Simulation summary

* reaction HiPr-amd* → iPr-amd* + H* on Ni/Si-terminated NiSi(010) (axes b < a < c), HiPr-amd: N,N'-diisopropylacetamidine, iPr-amd: N,N'-diisopropylacetamidinate: harmonic transition-state theory on optB88-vdW//rev-vdW-DF2 (remark: the same calculation in rev-vdW-DF2 missed its lab check on barriers) lg(k_fwd/s⁻¹) at 200 °C 3.0, lg(k_fwd/s⁻¹) at 300 °C 4.8, lg(k_fwd/s⁻¹) at 400 °C 6.0, log10 of the site-normalized backward rate constant in s⁻¹ at unit coverages, 300 °C -0.1, log10 of the reactive sticking probability at 300 °C 0.0
* MoCl₄(ads) → MoCl₃(ads) + Cl(ads) on Mo(110) at a CO precoverage of 10.7 nm⁻², supercell area of 1.12 nm²: harmonic transition-state theory on RPBE//rev-vdW-DF2 (remark: it may split as it lands; a ligand has nearly left the adsorbed molecule; the saddle has no imaginary mode on a rigid slab; may be too fast, as any rise to the separated fragments isn't counted; the reactant is unbound in this method, so this means little) lg(k_fwd/s⁻¹) at 200 °C -9.1, lg(k_fwd/s⁻¹) at 300 °C -5.5, lg(k_fwd/s⁻¹) at 400 °C -3.0
* HCl* → Cl* + H* on Si-terminated NbSi₂(101̄2) with 13.7 F/nm² precoverage, supercell area of 1.53 nm²: harmonic transition-state theory on RPBE//rev-vdW-DF2 (remark: the surface itself rearranges; the layer rearranges into a higher form than its reference, and a lower one may exist; may include a further rebuilding of the surface) lg(k_fwd/s⁻¹) at 200 °C 4.6, lg(k_fwd/s⁻¹) at 300 °C 5.7, lg(k_fwd/s⁻¹) at 400 °C 6.4, log10 of the site-normalized backward rate constant in s⁻¹ at unit coverages, 300 °C 5.3
* the reaction cyclo[C(CHCH2)CHCHCHCH]* → cyclo[C(CCH2)CHCHCHCH]* + H* on Ni-terminated δ-Ni2Si(100) (axes b < a < c) precovered with 15.3 Si per nm², 1.05 nm² cell: harmonic transition-state theory on RPBE//rev-vdW-DF2 (remark: the barrier may be too high, as the path starts above the reactants' lowest state) lg(k_fwd/s⁻¹) at 200 °C -5.0, lg(k_fwd/s⁻¹) at 300 °C -1.8, lg(k_fwd/s⁻¹) at 400 °C 0.4
* decomposition of surface-bound CCCH₂O to surface-bound CH₂CC and oxygen adatom on Ir(100): harmonic transition-state theory on rev-vdW-DF2 (remark: this method missed its lab check on barriers) lg(k_fwd/s⁻¹) at 200 °C 5.8, lg(k_fwd/s⁻¹) at 300 °C 7.2, lg(k_fwd/s⁻¹) at 400 °C 8.2, log10 of the site-normalized backward rate constant in s⁻¹ at unit coverages, 300 °C 2.2
* reaction cyclo[CH(SiI)CHCHCHCH]* → cyclo[CH(Si)CHCHCHCH]* + I* on Si-terminated C49-TiSi₂(021) (axes a < c < b): harmonic transition-state theory on optB88-vdW//rev-vdW-DF2 (remark: the same calculation in rev-vdW-DF2 missed its lab check on barriers; the barrier may be too low, as DFT didn't follow the whole path) lg(k_fwd/s⁻¹) at 200 °C 8.1, lg(k_fwd/s⁻¹) at 300 °C 8.9, lg(k_fwd/s⁻¹) at 400 °C 9.5, log10 of the site-normalized backward rate constant in s⁻¹ at unit coverages, 300 °C 3.6
* adsorbed CH₃OH → adsorbed CH₂OH + adsorbed H on Ru(101̄5) bearing 1.2 adsorbed chd per nm², 1.69 nm² cell, chd: 1,3-cyclohexadiene: harmonic transition-state theory on RPBE//rev-vdW-DF2 lg(k_fwd/s⁻¹) at 200 °C 4.1, lg(k_fwd/s⁻¹) at 300 °C 5.5, lg(k_fwd/s⁻¹) at 400 °C 6.4, log10 of the site-normalized backward rate constant in s⁻¹ at unit coverages, 300 °C 3.3
* AlI₃* dissociation to AlI₂* and I* on the Al/Co-terminated CoAl(110) surface at a preadsorbed CO coverage of 6.6 nm⁻², supercell area of 0.91 nm²: harmonic transition-state theory on optB88-vdW//rev-vdW-DF2 (remark: the same calculation in rev-vdW-DF2 missed its lab check on clean surfaces' barriers; the saddle has no imaginary mode on a rigid slab; the layer rearranges into a higher form than its reference, and a lower one may exist; may be too fast, as any rise to the separated fragments isn't counted) lg(k_fwd/s⁻¹) at 200 °C 5.1, lg(k_fwd/s⁻¹) at 300 °C 6.3, lg(k_fwd/s⁻¹) at 400 °C 7.1, log10 of the unblocked reaction probability per gas-surface encounter at 300 °C (no blocking by the layer) 0.0
* SiH₃CH₃* → CH₃* + SiH₃* on silicon-terminated tetragonal MoSi₂(112) with 16.9 preadsorbed F/nm², supercell area of 1.24 nm²: harmonic transition-state theory on RPBE//rev-vdW-DF2 (remark: the surface itself rearranges; the layer has a lower arrangement that the search missed; the layer rearranges into a higher form than its reference, and a lower one may exist; may include a further rebuilding of the surface; the reactant is unbound in this method, so this means little) lg(k_fwd/s⁻¹) at 200 °C -36.9, lg(k_fwd/s⁻¹) at 300 °C -28.7, lg(k_fwd/s⁻¹) at 400 °C -22.9
* reaction Zr(CH3O)* → Zr* + CH3O* on Si-terminated ZrSi2(021) (axes c < a < b): harmonic transition-state theory on RPBE//rev-vdW-DF2 (remark: a much lower path may exist) lg(k_fwd/s⁻¹) at 200 °C -8.8, lg(k_fwd/s⁻¹) at 300 °C -5.3, lg(k_fwd/s⁻¹) at 400 °C -2.8, log10 of the site-normalized backward rate constant in s⁻¹ at unit coverages, 300 °C 2.8
* reaction of adsorbed Al(N(CH₃)₂)3 with adsorbed CuI to Al(N(CH₃)₂)3I* + Cu* on η2 phase CuAl(001), Al/Cu-terminated, axes b < c < a: harmonic transition-state theory on optB88-vdW//rev-vdW-DF2 (remark: the same calculation in rev-vdW-DF2 missed its lab check on barriers; the barrier may be too low, as DFT didn't follow the whole path) base-10 logarithm of the per-site forward rate constant in s⁻¹ at 200 °C and unit coverages -0.6, base-10 logarithm of the per-site forward rate constant in s⁻¹ at 300 °C and unit coverages 1.6, base-10 logarithm of the per-site forward rate constant in s⁻¹ at 400 °C and unit coverages 3.1, log10 of the site-normalized backward rate constant in s⁻¹ at unit coverages, 300 °C 6.7
* Cl loss from SiHCl₃* to give SiHCl₂* and Cl* on the Si-terminated (101̄2) facet of TaSi₂ already carrying 11.8 Si adatoms per nm², supercell area of 1.53 nm²: harmonic transition-state theory on RPBE//rev-vdW-DF2 (remark: the reactant is unbound in this method, so this means little) lg(k_fwd/s⁻¹) at 200 °C 1.7, lg(k_fwd/s⁻¹) at 300 °C 3.6, lg(k_fwd/s⁻¹) at 400 °C 4.8
* the reaction AlH(CH3)I* → Al(CH3)I* + H* on Al/Cu-terminated θ-CuAl2(101): harmonic transition-state theory on RPBE//rev-vdW-DF2 lg(k_fwd/s⁻¹) at 200 °C 11.4, lg(k_fwd/s⁻¹) at 300 °C 11.8, lg(k_fwd/s⁻¹) at 400 °C 12.0, log10 of the site-normalized backward rate constant in s⁻¹ at unit coverages, 300 °C 9.9, log10 of the reactive sticking probability at 300 °C 0.0
* surface reaction CH₂C(O)CHC(CH₂)O* + O* ⟶ CH₂C(O)CHC(CH)O* + OH* on the Rh(100) slab: harmonic transition-state theory on RPBE//rev-vdW-DF2 base-10 logarithm of the per-site forward rate constant in s⁻¹ at 200 °C and unit coverages 0.2, base-10 logarithm of the per-site forward rate constant in s⁻¹ at 300 °C and unit coverages 2.4, base-10 logarithm of the per-site forward rate constant in s⁻¹ at 400 °C and unit coverages 3.9, log10 of the site-normalized backward rate constant in s⁻¹ at unit coverages, 300 °C 2.9
* elementary step Hf(CH₃)* + H* -> Hf* + CH₄* on the Si-terminated HfSi(210) surface (axes b < c < a): harmonic transition-state theory on rev-vdW-DF2 (remark: this method missed its lab check on barriers; the saddle is only one stage's, and another may be higher; a lower minimum lies just before the saddle; DFT didn't follow the whole path) base-10 logarithm of the per-site forward rate constant in s⁻¹ at 200 °C and unit coverages 4.7, base-10 logarithm of the per-site forward rate constant in s⁻¹ at 300 °C and unit coverages 6.3, base-10 logarithm of the per-site forward rate constant in s⁻¹ at 400 °C and unit coverages 7.5
* reaction Pt(MeCp)* → Pt(cyclo[C(CH2)CHCHCHCH])* + H* on Pt(111): harmonic transition-state theory on rev-vdW-DF2 (remark: this method missed its lab check on barriers; the barrier may be too low, as DFT didn't follow the whole path) lg(k_fwd/s⁻¹) at 200 °C 5.3, lg(k_fwd/s⁻¹) at 300 °C 6.5, lg(k_fwd/s⁻¹) at 400 °C 7.4